First-principles data

crystal & space group & case & theory & remark & result \\
\hline
W atom dissolved interstitially in amorphous SiO2 & - & charge 0, mean over cells' lowest sites & r²SCAN & a learned potential made the glass & Q_B(W) 1.25 e; total magnetic moment 1.5 μB \\
Pb-substituted 3C-SiC (F-43m) at a doping level of 3.0×10²¹ atoms/cm³ (6.25% of C lattice positions) & - & periodic charge-neutral doping, pristine r2SCAN lattice constants, SOC not included & HSE06 on r²SCAN geometries & not checked against measurements; the doped cell is a semimetal; the valence band edge is ill-defined & calculated in-gap impurity band centroid above the valence band edge 0.91 eV; calculated lower edge of the in-gap impurity band relative to the VBM 0.54 eV; calculated highest energy of the in-gap dopant band relative to the VB edge 1.47 eV; proportion of in-gap impurity band states occupied by electrons 99 %; percentage lead character of the dopant-induced band in the gap 32 %; weight of the in-gap impurity band on the neighbors of Pb 22 % \\
RuAl & Pm-3m & randomly placed Sn atoms on Al sites, 25.0 per 100 lattice sites, or 50% of the Al sites & r²SCAN on PBEsol geometries & - & DOS at E_F 0.39 states/(eV atom) \\
Cl-modified Cu(111) (9.1 Cl nm⁻² added to the bare surface) & - & recoil ejection of CuCl from the surface, kick along the outward normal to the group CuCl as a whole with ligands that it shared with its neighbours, which has 9 Cu-Cu, 2 Cu-Cl and 2 Cl-Cu bonds to the surface and whose Cu lies 1.60 Å below the highest atom, 0.66 nm² cell at 0 K, one trajectory after a recoil of 5.297 eV & r²SCAN molecular dynamics & - & net potential-energy increase ΔE_p after 16.43 fs 0.57 eV; net potential-energy increase ΔE_p after 33.85 fs 1.12 eV; net potential-energy increase ΔE_p after 54.49 fs 1.14 eV; net potential-energy increase ΔE_p after 76.49 fs 1.83 eV; net potential-energy increase ΔE_p after 97.16 fs 2.15 eV; net potential-energy increase ΔE_p after 120.81 fs 2.70 eV \\